First-principles data

compound & space group & functional & result \\
\hline
L12 TiPd3 & Pm-3m & r2SCAN meta-GGA & mass per unit volume 10.33 g/cm3; cohesive energy E_c 4.90 eV/atom; density of states at the Fermi level 0.304 per eV per atom \\
CrZrSe3F & C2/m & r²SCAN+rVV10 & average volume per atom 21.1 Å³ per atom \\